Within r2SCAN, Cr replacing Ga (Cr(Ga)) in indium gallium zinc oxide in P2/m (with its cations ordered, net spin 2 μB at charge +1 and 3 μB at charge 0) (remark: such barriers missed their lab check, and real ones can be far lower) is found to have a classical thermal barrier for electron capture from the 1D configuration-coordinate model, starting charge state +1 of 0.14 eV.